Computed values

Compound & Symmetry & Case & Method & Remark & Electron band mass [m₀] \\
\hline
Rb3K2AgSb2 & R-3m & - & DFT-PBEsol & - & 0.17 \\
LiAg3Cl4 & I-42m & - & rSCAN & - & 0.40 \\
Na2ReI6 & P-31m & - & DFT-PBEsol & not the ground state; doubtful & 0.91 \\
Ca3Bi3As2PSe3 & Cm & - & mTASK & - & 1.31 \\
Sn3GeSe4 & Cmc21 & - & DFT (LDA) & - & 0.23 \\
Au4Mg2SiGeS6Se2 & Cm & - & DFT-PBEsol & doubtful: it relaxed to a cell whose proportions differ from the given one's by over 8% & 0.41 \\
Cu2B2S2TeSe & C2 & - & HSE03+SOC & - & 0.39 \\
BeZnTe2 & I-42d & - & WC & - & 0.34 \\
Mg2Zn3S4O & C2 & - & DFT-PBEsol & - & 0.21 \\
InS & R-3m & freestanding sheet, 1 layer & r2SCAN+D3(BJ) & - & 0.25 \\
Rb2MgSnTe4 & I-42m & - & DFT-r2SCAN & - & 0.44 \\
PbMn2Br6 & C2/m & freestanding sheet, 2 layers & r2SCAN+D3(BJ) & - & 1.40 \\
CdHgTe2 & P2_1/c & freestanding sheet, 2 layers & GAM & - & 0.14 \\
La2PbO5 & Pbam & - & DFT-PBEsol & - & 0.29 \\
Ca2PbI6 & P-31m & freestanding sheet, 2 layers & rVV10 & - & 0.69 \\
Sc2In2GaN5 & Immm & - & BEEF-vdW & - & 0.14 \\
InGaS2 & P21/m & - & r2SCAN+rVV10 & - & 0.36 \\
Ag4Cl2IBr & I-4 & - & optPBE-vdW & - & 0.24 \\
InGa3Se4Te4 & P1 & - & BLYP & - & 0.22 \\
InGaSe2Te2 & P1 & - & BLYP & - & 0.22 \\
HfSeHBr & R3m & freestanding sheet, 1 layer & BEEF-vdW & - & 1.18 \\
Cd5STe3Se & Pm & - & DFT-r2SCAN & - & 0.10 \\
CdZn3Se2Te2 & R3m & - & r2SCAN+D4 & - & 0.12 \\
Cd4As5P3 & P1 & - & DFT-PBEsol & doubtful & 0.53 \\